Simulation summary

With r²SCAN molecular dynamics, we obtain for one impact of a neutral 15 eV Ar atom on clean Cu(111) dosed with 9.1 Cl atoms per nm² (incident along the normal, aimed at a point 0.1 Å from the highest atom, which is Cl, on a line that passes 0.11 Å from Cl 1.6 Å above the top and 1.10 Å from Cu 0.4 Å below the top, slab at 0 K) (remark: not checked against measurements; one trajectory, not a mean) a final kinetic energy of the scattered Ar atom of 1.02 eV, an Ar energy retention on reflection of 6.8 %, a polar exit angle θ_f of scattered Ar, measured from the normal of 12 deg and an angle between the incident and final velocities of the scattered Ar of 168 deg.